Calculated properties

At the r²SCAN level, YAgGa2Al2 (P-3m1) shows an absorptive part of the interband relative permittivity at 3 eV of 22 and an absorptive part of the interband relative permittivity at 5 eV of 7.1.
At the r2SCAN+rVV10 level, AmAtF (P4/nmm, No. 129) shows a heat of formation of -2.66 eV/atom.
At the r²SCAN level, La2Au3ZnIn4 (P-4m2, No. 115) shows a computed energy gap including spin-orbit interaction of 0.00 eV.
At the r²SCAN level, K4ZnU3N8 (R-3m) shows an average electron effective mass of 2.50 m0.